Computed values

Formula	Theory	Valence offset (film less substrate) [eV]	Conduction offset (film less substrate) [eV]
hexagonal MnTe (0001)/zinc-blende ZnTe (111)A heterojunction, lattice match 2	r2SCAN+rVV10 with HSE06 band edges	0.834	-0.134
scheelite CaWO<sub>4</sub> (112)/fluorite CaF<sub>2</sub> (111) heterojunction	r2SCAN+rVV10 with HSE06 band edges	0.827	-3.08
cubic BaZrO<sub>3</sub> (100)/cubic SiC<sub>2</sub>N<sub>4</sub> (100) heterojunction	r2SCAN+rVV10 with HSE06 band edges	-1.03	-1.92
cubic NaCl (100)/orthorhombic SrZrO<sub>3</sub> (010) heterojunction	r2SCAN+rVV10 with HSE06 band edges	-0.404	0.978
triclinic HfZrO<sub>4</sub> (101) [baddeleyite (-101)]/orthorhombic Sr<sub>2</sub>PdO<sub>3</sub> (001) heterojunction	r2SCAN+rVV10 with HSE06 band edges	-1.60	1.73
orthorhombic PbCl<sub>2</sub> (100)/tetragonal BaTiO<sub>3</sub> (100) heterojunction	r2SCAN+rVV10 with HSE06 band edges	-0.107	0.867
tetragonal CdSiAs<sub>2</sub> (110)/rhombohedral NaInSe<sub>2</sub> (10-14) heterojunction	r2SCAN+rVV10 with HSE06 band edges	1.42	1.09
P-1 In4Sn3O12(100) on R-3c CaCO3(21-34)	r2SCAN+rVV10 with HSE06 band edges	0.359	-3.99
tetragonal BaHI (001)/trigonal SnS<sub>2</sub> (0001) heterojunction	r2SCAN+rVV10 with HSE06 band edges	1.17	2.38
orthorhombic LaScO<sub>3</sub> (100)/tetragonal CuBSe<sub>2</sub> (101) heterojunction	r2SCAN+rVV10 with HSE06 band edges	-2.63	0.866
orthorhombic PdF<sub>4</sub> (010)/hexagonal ZnO (10-10) heterojunction	r2SCAN+rVV10 with HSE06 band edges	-0.815	-0.381
half-Heusler LiZnP (110)/cubic GaAs (110) heterojunction	r2SCAN+rVV10 with HSE06 band edges	-0.140	0.406